DFT results

Formula & Symmetry & System & Theory & net spin magnetization integrated over the cell [Bohr magnetons] & Largest atomic spin magnetic moment [Bohr magnetons] \\
\hline
strontium tin oxide & C222$_1$, #20 & V$_{\mathrm{Sr}}^{×}$ center (5-fold site), 40-atom simulation cell & TASK & 2 & 0.506 \\